First-principles data

According to PBEsol, Al2 La1 O12 Sc5 (Cm) has a hole mass (harmonic mean over directions) of 2.186 m_e.
At the PBEsol level, Fe3 Ge6 Hf1 Mn3 (P2) (-1% [100] uniaxial strain) shows a longest distance from Ge to its first shell of neighbours of 2.733 Å and a mean transverse strain of 0.224 %.